Calculated properties

At the HISS level, Heusler MnPd₂In ((001)-plane biaxial strain: +3%, cell clamped out of plane) shows a computed band gap of 0.00 eV.